When Al₂Sr₃Si₂ in Immm, orthorhombic (r2SCAN-optimized geometry with lattice parameters a < b < c) is calculated with r2SCAN+SOC, the ⟨vF⟩ is 4.84 ×10⁵ m/s.

We ran r2SCAN+rVV10//rev-vdW-DF2 on the elementary step *SiF → *F + *Si on the Si-terminated tetragonal MoSi₂(112) surface (remark: the same calculation in rev-vdW-DF2 missed its lab check; the surface itself rearranges) and found that its reaction barrier measured from the adsorbed reactant is 0.89 eV.

We ran PBEsol on r2SCAN geometries on one impact of a neutral 15 eV Ar atom on pristine W(110) (incidence: normal, aim offset: 0.1 Å from the highest W, impact parameters: 0.10 Å (W, top) and 1.48 Å (W, 2.1 Å below top), slab: 0 K, frame: max. force on projectile) (remark: not checked against measurements; one trajectory, not a mean) and found that its P.E. w.r.t. the resting slab and a non-interacting projectile is 12.28 eV.

When Ir on Zr's site in ZrO2 in P42/nmc is calculated with hybrid DFT (HSE06) (remark: spin-orbit coupling matters here, and is left out; less sure for a partly filled d or f shell; the host's gap may be too narrow), the E(2+/6+) - E_VBM is 1.33 eV, the E_CBM - E(2+/6+) is 4.41 eV, the E(+/2+) - E_VBM is 1.71 eV, the E_CBM - E(+/2+) is 4.03 eV, the E(0/+) - E_VBM is 2.22 eV and the E_CBM - E(0/+) is 3.52 eV.